Calculated properties

Task: estimate the r2SCAN+rVV10 result for Rb₂PtAs₂ (Cmcm).
Answer: total magnetic moment per atom 0.00 μB/atom

Task: estimate the r²SCAN result for CsAu3Si2 (Pmmn).
Answer: V/N 23.7 Å3/atom

Task: estimate the r²SCAN result for Co₆Zn₂CN (P4/mmm).
Answer: formation energy from the elements 0.03 eV atom⁻¹

Q: What does a search for surface states (r2SCAN) give for Zn₂Ge₂SbP₃ (C2) (remark: may differ on a face or cut of like energy)?
A: The calculated intrusion of empty surface bands into the bulk gap is 0.46 eV, the calculated intrusion of filled surface bands into the bulk gap is 0.00 eV and the calculated combined extension of occupied and unoccupied surface states into the gap is 0.46 eV.

Task: estimate the r2SCAN+D4 result for Si₂Se (Cmcm).
Answer: particle elongation (Gibbs–Wulff construction) 1.22, flatness of the equilibrium crystal shape 5.98, fraction of the Wulff shape covered by the predominant {hkl} family 78 %, weighted surface energy of the Wulff shape 0.29 J m⁻², formation energy of a 5-nanometer particle -0.109 eV atom⁻¹ and Wadell sphericity of the Wulff polyhedron 0.54

Task: estimate the r2SCAN+D4 result for HoB (Cmcm).
Answer: formation energy from the elements -0.49 eV atom⁻¹

In the lab, Ga0.25Al0.75As (alloy, F-43m) shows a band gap of 2.0 eV (300 K, indirect, Schottky barrier photoresponse).
Q: What does HSE give for ordered Ga₀.₂₅Al₀.₇₅As (I4̄2m)?
A: The calculated bandgap energy is 2.08 eV.

Q: What does r²SCAN give for Na2TlGdCl6 (R-3)?
A: The bulk modulus B0 is 20 GPa.

Task: estimate the r2SCAN+rVV10 result for C₂H₂N₆ (P2₁/c).
Answer: crystal density 1.62 g/cm³, energy above the lowest-energy combination of other phases 387 meV per atom and cohesive energy of the solid 4.63 eV atom⁻¹

Q: What does HSE give for CsTbSe₄ (P4/nbm) (remark: 4f levels left out)?
A: The calculated bandgap energy is 1.27 eV.

Task: estimate the HSE result for Mg2Ge3O8 (P4332).
Answer: calculated Eg^dir 5.40 eV and calculated electronic band gap Eg with SOC included 5.36 eV

Q: What does r²SCAN give for an interstitial hydrogen atom in Hf₃Cu₄Si₂ (P6̄2m)?
A: The binding energy for single-H insertion is -0.02 eV, the change in cell volume induced by one extra hydrogen atom is 1.8 Å³ and the M_tot(host cell + one H atom) − M_tot(host cell) is 0.00 μB.

Task: estimate the r²SCAN result for a (101) slab of KAu₃Sn₃ (Pmmn).
Answer: specific surface energy 0.49 J m⁻²

Q: What does r²SCAN give for Ta2ZnGa2Al3 (P-4m2)?
A: The formation energy from the elements is -0.26 eV atom⁻¹.

Task: estimate the r2SCAN+rVV10 result for BaTm₂Te₄ (Pnma).
Answer: crystal density 6.79 g/cm³ and energy above the lowest-energy combination of other phases -42 meV per atom

Q: What does r2SCAN+D4 give for ordered Ta₀.₅Nb₀.₅S₂ (Pm)?
A: The exfoliation energy is 17.4 meV/Å^2 and the exfoliation energy without dispersion correction is 4.79 meV/Å^2.